Compound & Symmetry & System & Theory & Remark & Result \\
\hline
CuRu2W & Fm-3m, cubic & - & GGA-PBEsol & - & Poisson's ratio νH in the Hill approximation 0.375 \\
AuNiRh4 & P4/mmm, tetragonal & - & GGA-PBEsol & - & V/N 13.6 A^3/atom \\
Ni3RhLu2 & R-3m, rhombohedral & - & PET-OMat-S (machine-learned potential) & - & G_VRH 51.52 GPa; E_Hill 137.1 GPa; elastic constant C11 210.4 GPa; elastic constant C12 104.0 GPa; elastic constant C13 94.90 GPa; elastic constant C33 204.8 GPa \\
BaCrNiAs2 & I-4m2 & at 8 GPa & GGA-PBEsol & - & mean density of states in a window of roughly ±0.2 eV centred on EF 0.528 states/eV per atom; spin polarization around the Fermi energy 25.52 %; highest spin magnetic moment among all atomic sites 1.828 Bohr magnetons \\
In2CaO4 & Cmcm, orthorhombic & +1% isotropic strain within the (100) plane & HSE & - & unit-cell parameter a 3.182 Å; cell length b 10.67 Å; c lattice constant 10.56 Å; crystal density 6.185 g cm⁻³; mean nearest-neighbour (NN) spacing 2.179 Å; shortest Ca–neighbor distance in the first coordination shell 2.298 Å \\
Mo3ReSe8 & P-6m2, hexagonal & - & rVV10 & - & elastic constant C33 57.01 GPa; elastic constant C44 14.88 GPa; Poisson's ratio νH in the Hill approximation 0.248 \\
Ni3MgS4 & P-43m, cubic & - & MACE-MPA-0 (machine-learned potential) & - & heat of formation -0.32 eV atom⁻¹ \\
ordered CaHg0.5Zn0.5Se2 & R3m, rhombohedral & at the lattice parameters of Ca2HgZnS4 & vdW-DF2 & - & calculated minimum direct band gap 0.600 eV \\
AuLa2LiO2Se2 & P-4m2, tetragonal & - & r²SCAN+D3(BJ)-ATM & - & V/N 19.1 A^3/atom \\
VCuAu2Te4 & P-42m, tetragonal & - & HSE & - & crystal density 7.139 g cm⁻³; mean nearest-neighbour (NN) spacing 2.592 Å; unit-cell parameter a 6.235 Å; c lattice constant 6.096 Å; average distance between Au and its 4 nearest neighbours 2.698 Å \\
HfW & Fd-3m & - & r²SCAN & without LO-TO splitting & ω_max(Γ) 165 cm-1 \\
BiSnHgP & I212121, orthorhombic & - & PET-OMat-S (machine-learned potential) & - & lowest zone-centre optic mode frequency (negative when imaginary) 18.06 cm-1 \\